1. CaCsPO4 (R3): r2SCAN+rVV10 formation energy -2.83 eV/atom
2. PtOsSi (Pnma), (211) surface: r²SCAN specific surface energy 2.16 J/m²